Computed values

Crystal; Space group; System; Functional; Remark; Surface energy [J/m2]
AlSnO3; P-31m; (11-20)-oriented surface, slab thickness = 5.0 Å; MACE-MPA-0+D3(BJ) (machine-learned potential); -; 0.82
TlNO2; P3121; (10-10) surface, 15.9 Å film; MS1; doubtful: it includes the strain energy of another functional's geometry; 0.07